First-principles data

At the HSE level, As on N's site next to Mg on Ga's site in wurtzite GaN in P63mc (charge 0, spin 1/2, about C3v symmetry, nucleus: Ga with 4 N at 1.93 to 2.00 Å, 4.88 Å from the atom with the most spin, mean of 3 alike) (remark: the isotropic part lacks core polarization) shows a ⁶⁹Ga A-tensor eigenvalue of least magnitude of 2.34 MHz, a gallium-69 hyperfine parameter along the principal axis of second-strongest coupling of -5.85 MHz and a largest-magnitude principal value of the ⁶⁹Ga hyperfine tensor of -5.95 MHz.